[ωB97M-V/SMD//B3LYP-D4] splitting of the Si(OH)F-Si bond by HF at a (100)-type edge atom of a water-solvated ten-atom silicon cage with dangling bonds saturated by hydrogen, 3 extra explicit H2O, [etchant] = 1 M, associative pathway (remark: this method missed its lab check): Gibbs energy of the reactant complex relative to the separated reactants (25 °C) = 16.6 kJ/mol, Gibbs energy of the first transition state relative to the separated reactants (Si-F forms and 2 H transfers, 25 °C) = 37.3 kJ/mol, Gibbs energy of the first intermediate relative to the separated reactants (adduct, 25 °C) = 21.2 kJ/mol, Gibbs energy of the second transition state relative to the separated reactants (Si-Si breaks, 25 °C) = 50.4 kJ/mol, Gibbs energy of the second intermediate relative to the separated reactants (with the bond broken and a new group on the center, 25 °C) = 42.7 kJ/mol, Gibbs energy of the product complex relative to the separated reactants (25 °C) = -85.9 kJ/mol
[r²SCAN] niobium metal (space group Im-3m), substitutional Al dopant (Al_Nb) (remark: not checked against measurements): solution energy (against bulk Al) = -0.83 eV